Computed values

hexagonal NiSb(10-10) on monoclinic ScAl3N4(010) [wurtzite (11-20)]
functional: r²SCAN+rVV10
remark: this method failed a lab check: work of separation
work of separation: 0.71 J/m²

P-3m1 Ca(OH)2(0001) on Fm-3m TiC(100)
functional: r²SCAN+rVV10
remark: this method missed its lab check
static permittivity of the film along the normal: 4.31

ZrH/SiGe(110)
functional: r²SCAN with HSE06 band edges
remark: this method failed its lab check
electron barrier: 0.58 eV
hole barrier: 0.45 eV

In in place of Si at the interface of SiO2 on Si(001), graded model, 0.42×10¹⁴ per cm²
functional: r2SCAN
remark: includes band bending; an idealized interface; this method failed its lab check
potential step from the dopant (rise of SiO2's bands against Si's): 0.24 eV

monoclinic Sc2Si2O7(110) on tetragonal GeO2(100)
functional: r²SCAN+rVV10
work of separation: 0.47 J/m²
shortest distance across: 1.95 Å
interface dipole: -0.95 eV

YIr/CdS(10-10)
functional: r2SCAN
interface energy: -1.19 J/m²

trigonal Si3N4(10-10)/orthorhombic CaZrO3(100) heterostructure
functional: r²SCAN+rVV10 with HSE06 band edges
valence offset (film less substrate): 2.00 eV
conduction offset (film less substrate): 2.51 eV

cubic SrMg(100) on tetragonal Ta2Ni(110)
functional: r²SCAN+rVV10
work of separation: 3.07 J/m²
shortest distance across: 2.81 Å
contact potential: -0.62 eV

Ru3Ni electrode on amorphous ZrO2
functional: r²SCAN with HSE06 band edges
remark: a learned potential made the glass; doubtful
hole barrier: 3.441 eV

orthorhombic SrSnO3(010) on cubic PbS(100)
functional: r²SCAN+rVV10
work of separation: 1.78 J/m²
shortest distance across: 2.49 Å
interface dipole: -0.08 eV

RhSn2/ZnTe(110)
functional: r²SCAN with HSE06 band edges
remark: this method failed its lab check
electron barrier: 1.21 eV
hole barrier: 0.75 eV

R-3c Ga2O3(01-12) on P63/mmc Ru(10-11)
functional: r²SCAN+rVV10
remark: this method missed its lab check
static permittivity of the film along the normal: 13.7

amorphous Ti0.9B0.1O1.95 on GaN
functional: r²SCAN with hybrid band edges
remark: a learned potential made the glass; this method failed a lab check: barrier for electrons
electron barrier: 0.529 eV

Ag(001)/CaTiO3(001) (orthorhombic perovskite structure) interface
functional: r²SCAN+rVV10
remark: this method failed a lab check: a work of adhesion's change between two substrates
work of separation: 0.74 J/m²
work of adhesion (at most twice the metal's surface energy): 0.74 J/m²
contact angle: 116 degrees

Fm-3m Pt(100) on P-1 Nb2Se9(001)
functional: r²SCAN+rVV10
remark: this method failed a lab check: work of separation
work of separation: 2.60 J/m²

ScRe2/Si(100)
functional: r²SCAN with HSE06 band edges
remark: this method failed its lab check
electron barrier: 0.32 eV
hole barrier: 0.80 eV

1L-PtSeTe/1L-PdSe2
functional: r²SCAN+rVV10 with HSE06 band edges
electron barrier from the lower sheet into the upper: -0.092 eV

junction between Zn0.0625Mg0.9375S and Ge on a (110) GaAs substrate
functional: HSE06 + spin-orbit coupling
remark: this method failed a lab check: barrier for electrons
electron barrier from the first layer into the second: -0.474 eV

α-Ta(110) on rhombohedral KPrTe2(10-14)
functional: r²SCAN+rVV10
remark: this method failed a lab check: work of separation
work of separation: 1.55 J/m²

interstitial H at the Ti5Si3(0001)/Si0.5Ge0.5(111) interface, 1.88×10¹⁴/cm²
functional: r2SCAN
remark: an idealized interface; this method failed its lab check
electron barrier: 0.44 eV
hole barrier: 0.16 eV

hexagonal BaAg5(10-10) on top of monoclinic Al2O3(100)
functional: r²SCAN+rVV10 with HSE06 band edges
remark: this method failed a lab check: a barrier's change between two metals on one substrate
electron barrier: 1.72 eV
hole barrier: 4.92 eV

amorphous Zr0.6Si0.4O2/single-layer WS2 stack
functional: r²SCAN with hybrid band edges
remark: a learned potential made the glass; this method failed its lab check
electron barrier: 1.64 eV
hole barrier: 2.997 eV

amorphous Y0.9Zn0.1O1.45/GaN stack
functional: r²SCAN with hybrid band edges
remark: a learned potential made the glass; this method failed a lab check: barrier for electrons
electron barrier: 1.242 eV

junction between GaAs and Zn0.375Cd0.625S on a (110) GaAs substrate
functional: HSE06 + spin-orbit coupling
hole barrier from the first layer into the second: 1.474 eV
computed first layer's gap: 1.304 eV
computed second layer's gap: 2.442 eV